optB86b-vdW on r2SCAN geometries predicts that vacancy-assisted bismuth migration in Ni₂Al₃ [P3̄m1, No. 164] (begun from Bi on an Ni site and an Ni vacancy, lowest pair configuration with Bi relocated to an Al site) (remark: not checked against measurements; an upper bound; activation energies built on it missed their lab check) has a barrier to migration parallel to the (001) plane of 3.01 eV, an upper bound on the barrier to 3D long-range migration, Em of 3.48 eV and a highest saddle-point energy for solute jumps, relative to the most stable solute–vacancy pair of 2.81 eV. PBEsol on r2SCAN geometries gives vacancy-assisted osmium migration in titanium [P6₃/mmc, No. 194] (Ti-site substitutional–vacancy pair, vacancy also on the Ti site) (remark: not checked against measurements; a lower path may be missing) a barrier to migration parallel to the (001) plane of 0.93 eV, an upper bound on the barrier to 3D long-range migration, Em of 1.08 eV and a highest saddle-point energy for solute jumps, relative to the most stable solute–vacancy pair of 0.93 eV. DFT-PBEsol predicts that Sc migration by the vacancy mechanism in θ-Al2O3 [C2/m] (path: the lowest for long-range travel along one line, on Al's site, paired with a vacancy of Al, charge -3) (remark: not checked against measurements) has a migration barrier of 2.26 eV. RPBE on r2SCAN geometries gives vacancy-assisted yttrium migration in Ti₂AlC [P6₃/mmc, No. 194] (Al-site substitutional–vacancy pair, vacancy also on the Al site) (remark: not checked against measurements; activation energies built on it missed their lab check) a barrier to migration parallel to the (001) plane of 0.81 eV and a highest saddle-point energy for solute jumps, relative to the most stable solute–vacancy pair of 0.38 eV. RPBE on r2SCAN geometries gives vacancy-assisted tin migration in rhenium [P6₃/mmc, No. 194] (Re-site substitutional–vacancy pair, vacancy also on the Re site) (remark: not checked against measurements) a barrier to migration parallel to the (001) plane of 1.89 eV, an upper bound on the barrier to 3D long-range migration, Em of 1.93 eV, a highest saddle-point energy for solute jumps, relative to the most stable solute–vacancy pair of 0.95 eV and a binding energy of the solute–vacancy pair (positive values mean binding) of 0.54 eV. optB86b-vdW on r2SCAN geometries predicts that interstitial indium (Inᵢ) diffusion in titanium monosilicide [Pnma, No. 62] (setting with b shortest and a longest) (remark: not checked against measurements) has an energy barrier for migration parallel to [100] of 2.05 eV, a barrier to long-range 3D migration of 2.62 eV, a formation energy of the highest transition state for In migration, referenced to bulk In of 7.75 eV, a true interstitial energy above the ground-state configuration on a host lattice site of 1.75 eV and a migration barrier for purely interstitial diffusion, without occupying a host lattice site of 0.88 eV. DFT-PBEsol predicts that diffusion of the interstitial H along the Σ7 (321)[-111] symmetric tilt grain boundary in CsCl-type NiAl (remark: not checked against measurements) has a barrier height for diffusive migration along [1̄11] of 0.40 eV, a barrier height for diffusive migration along [14̄5] of 0.78 eV, a lowest-direction migration energy relative to bulk of -0.16 eV and a migration barrier in the easiest direction minus the bulk's, plus the segregation energy of -0.67 eV. optB86b-vdW on r2SCAN geometries gives V migration by the interstitial mechanism in Ni3Si [Pm-3m] (remark: not checked against measurements) a barrier to migration parallel to the (010) plane of 0.73 eV, an upper bound on the barrier to 3D long-range migration, Em of 0.93 eV and a formation energy of the highest transition state for V migration, referenced to bulk V of 4.40 eV. optB86b-vdW on r2SCAN geometries predicts that Pd migration by the vacancy mechanism in TaN [P-62m] (on Ta's site, paired with a vacancy of Ta) (remark: not checked against measurements; activation energies built on it missed their lab check) has an energy barrier for migration parallel to [001] of 3.79 eV, an upper bound on the barrier to 3D long-range migration, Em of 5.13 eV and a highest saddle-point energy for solute jumps, relative to the most stable solute–vacancy pair of 3.79 eV. hybrid DFT (HSE06) predicts that interstitial zinc (Znᵢ) diffusion in cubic boron arsenide [F4̄3m, No. 216] (path: the lowest for long-range travel, charge +2) (remark: not checked against measurements) has a migration barrier of 1.54 eV, a ΔVm (> 0 if the migration barrier rises under compression) of 2.8 Å^3, a strain derivative of the migration barrier for biaxial strain in the (001) plane (tensile positive) of -38 meV/%, a lowest (signed) strain coefficient of the migration energy among orientations, under uniaxial tension along [110] of -49 meV/% and a (∂Em/∂ε)_max over orientations, uniaxial stress along [110], tension positive of 11 meV/%. DFT-PBEsol predicts that interstitial sulfur (Sᵢ) diffusion in monoclinic zirconia [P2₁/c, No. 14] (path: the lowest for long-range travel within one plane, charge +2) (remark: not checked against measurements) has a migration barrier of 2.50 eV. PBEsol on r2SCAN geometries predicts that Ni migration by the vacancy mechanism in VN [P-6m2] (on V's site, paired with a vacancy of V) (remark: not checked against measurements; activation energies built on it missed their lab check) has a barrier to migration parallel to the (001) plane of 2.33 eV, an upper bound on the barrier to 3D long-range migration, Em of 2.97 eV and a highest saddle-point energy for solute jumps, relative to the most stable solute–vacancy pair of 1.94 eV. PBEsol on r2SCAN geometries predicts that vacancy-assisted manganese migration in trimolybdenum silicide [Pm3̄n, No. 223] (Mo-site substitutional–vacancy pair, vacancy also on the Mo site) (remark: not checked against measurements; an upper bound; activation energies built on it missed their lab check) has a barrier to long-range 3D migration of 2.16 eV and a highest saddle-point energy for solute jumps, relative to the most stable solute–vacancy pair of 1.90 eV. optB86b-vdW on r2SCAN geometries gives Si migration by the interstitial mechanism in Hf [P63/mmc] (remark: not checked against measurements; activation energies built on it missed their lab check) a barrier to migration parallel to the (001) plane of 0.86 eV and a barrier to long-range 3D migration of 1.28 eV. optB86b-vdW on r2SCAN geometries gives interstitial germanium (Geᵢ) diffusion in molybdenum mononitride [Pnma, No. 62] (setting with b shortest and a longest) (remark: not checked against measurements; the perfect host can distort, which makes this less sure) an energy barrier for migration parallel to [010] of 3.06 eV, a barrier to migration parallel to the (100) plane of 3.11 eV, an upper bound on the barrier to 3D long-range migration, Em of 3.66 eV, a formation energy of the highest transition state for Ge migration, referenced to bulk Ge of 9.98 eV, a true interstitial energy above the ground-state configuration on a host lattice site of 2.15 eV and a migration barrier for purely interstitial diffusion, without occupying a host lattice site of 3.03 eV. optB86b-vdW on r2SCAN geometries gives vacancy-assisted lanthanum migration in hafnium nitride [Fm3̄m, No. 225] (Hf-site substitutional–vacancy pair, vacancy also on the Hf site) (remark: not checked against measurements; activation energies built on it missed their lab check) a barrier to long-range 3D migration of 4.50 eV and a highest saddle-point energy for solute jumps, relative to the most stable solute–vacancy pair of 3.53 eV. optB86b-vdW on r2SCAN geometries gives vacancy-assisted cobalt migration in copper dialuminide [I4/mcm, No. 140] (begun from Co on an Al site and an Al vacancy, lowest pair configuration with Co relocated to an Cu site) (remark: not checked against measurements; activation energies built on it missed their lab check) a barrier to long-range 3D migration of 1.23 eV and a highest saddle-point energy for solute jumps, relative to the most stable solute–vacancy pair of 1.23 eV. PBEsol on r2SCAN geometries predicts that vacancy-assisted beryllium migration in cobalt disilicide [Fm3̄m, No. 225] (Si-site substitutional–vacancy pair, vacancy also on the Si site) (remark: not checked against measurements; an upper bound; activation energies built on it missed their lab check) has a barrier to long-range 3D migration of 1.53 eV and a highest saddle-point energy for solute jumps, relative to the most stable solute–vacancy pair of 0.94 eV. optB86b-vdW on r2SCAN geometries predicts that vacancy-assisted zirconium migration in niobium nitride [P6̄m2, No. 187] (Nb-site substitutional–vacancy pair, vacancy also on the Nb site) (remark: not checked against measurements; activation energies built on it missed their lab check) has a barrier to migration parallel to the (001) plane of 3.09 eV, an upper bound on the barrier to 3D long-range migration, Em of 3.24 eV and a highest saddle-point energy for solute jumps, relative to the most stable solute–vacancy pair of 2.44 eV. RPBE on r2SCAN geometries gives vacancy-assisted scandium migration in gold [Fm3̄m, No. 225] (Au-site substitutional–vacancy pair, vacancy also on the Au site) (remark: not checked against measurements) a barrier to long-range 3D migration of 0.88 eV, a highest saddle-point energy for solute jumps, relative to the most stable solute–vacancy pair of 0.88 eV and a binding energy of the solute–vacancy pair (positive values mean binding) of 0.03 eV. RPBE on r2SCAN geometries gives vacancy-assisted calcium migration in molybdenum disilicide [I4/mmm, No. 139] (Si-site substitutional–vacancy pair, vacancy also on the Si site) (remark: not checked against measurements; activation energies built on it missed their lab check) a barrier to migration parallel to the (001) plane of 1.23 eV, an upper bound on the barrier to 3D long-range migration, Em of 2.06 eV and a highest saddle-point energy for solute jumps, relative to the most stable solute–vacancy pair of 0.30 eV. DFT (r2SCAN) predicts that vacancy-assisted silicon migration in molybdenum phosphide [P6̄m2, No. 187] (P-site substitutional–vacancy pair, vacancy also on the P site) (remark: not checked against measurements; activation energies built on it missed their lab check) has a barrier to migration parallel to the (001) plane of 1.96 eV, an upper bound on the barrier to 3D long-range migration, Em of 4.25 eV and a highest saddle-point energy for solute jumps, relative to the most stable solute–vacancy pair of 1.56 eV. hybrid DFT (HSE06) predicts that Pd migration by the interstitial mechanism in 3C-SiC [F-43m] (path: the lowest for long-range travel, charge +1) (remark: not checked against measurements) has a migration barrier of 1.52 eV, a ΔVm (> 0 if the migration barrier rises under compression) of 0.7 Å^3, a strain derivative of the migration barrier for biaxial strain in the (001) plane (tensile positive), minimum over orientations of -65 meV/%, a strain derivative of the migration barrier for biaxial strain in the (001) plane (tensile positive), maximum over orientations of 64 meV/%, a lowest (signed) strain coefficient of the migration energy among orientations, under uniaxial tension along [110] of -130 meV/% and a (∂Em/∂ε)_max over orientations, uniaxial stress along [110], tension positive of 89 meV/%. DFT-PBEsol predicts that diffusion of the Al self-interstitial along the coincidence interface of IrAl(110) with O-terminated α-quartz SiO2(0001) (10:6 supercell match, relative rotation 0°, with the strain (1.4% and -0.6%) applied to SiO₂) (remark: the same calculation in r2SCAN missed its lab check; an idealized interface) has a barrier height for diffusive migration along [001] of 2.41 eV, a barrier height for diffusive migration along [11̄0] of 2.22 eV, a lowest-direction migration energy relative to bulk of 1.71 eV and a migration barrier in the easiest direction minus the bulk's, plus the segregation energy of -8.47 eV. RPBE on r2SCAN geometries gives vacancy-assisted beryllium migration in silver [Fm3̄m, No. 225] (Ag-site substitutional–vacancy pair, vacancy also on the Ag site) (remark: not checked against measurements) a barrier to long-range 3D migration of 0.28 eV, a highest saddle-point energy for solute jumps, relative to the most stable solute–vacancy pair of 0.28 eV and a binding energy of the solute–vacancy pair (positive values mean binding) of 0.05 eV. DFT (r2SCAN) gives vacancy-mediated nickel diffusion on the calcium sublattice in cubic calcium fluoride (path: the lowest for long-range travel, charge -2) (remark: not checked against measurements) a migration barrier of 1.58 eV. RPBE predicts that diffusion of the pair of substitutional W and a vacancy on Al sites in bulk CsCl-type IrAl (remark: not checked against measurements) has a migration energy of 3.60 eV. HSE06 on r2SCAN geometries gives interstitial tungsten (Wᵢ) diffusion in vanadium aluminum carbide [P6₃/mmc, No. 194] (remark: not checked against measurements; a structure wasn't relaxed in its final electronic state; a hybrid on so coarse a k-mesh is unreliable in a metal) a barrier to migration parallel to the (001) plane of 1.35 eV. DFT-PBEsol gives Pd migration by the vacancy mechanism in Ta [Im-3m] (path: the lowest for long-range travel, on Ta's site, paired with a vacancy of Ta) a migration barrier of 1.41 eV. DFT (r2SCAN) predicts that vacancy-assisted bismuth migration in ditungsten carbide [P3̄1m, No. 162] (W-site substitutional–vacancy pair, vacancy also on the W site) (remark: not checked against measurements; activation energies built on it missed their lab check) has a barrier to migration parallel to the (001) plane of 4.33 eV, an upper bound on the barrier to 3D long-range migration, Em of 5.05 eV and a highest saddle-point energy for solute jumps, relative to the most stable solute–vacancy pair of 4.33 eV. RPBE on r2SCAN geometries predicts that Sn migration by the interstitial mechanism in MoC [P-6m2] (remark: not checked against measurements) has a barrier to migration parallel to the (001) plane of 3.00 eV, an upper bound on the barrier to 3D long-range migration, Em of 4.16 eV and a formation energy of the highest transition state for Sn migration, referenced to bulk Sn of 14.28 eV. DFT (r2SCAN) gives Zn migration by the interstitial mechanism in HfC [Fm-3m] (remark: not checked against measurements) a barrier to long-range 3D migration of 1.72 eV and a formation energy of the highest transition state for Zn migration, referenced to bulk Zn of 7.99 eV.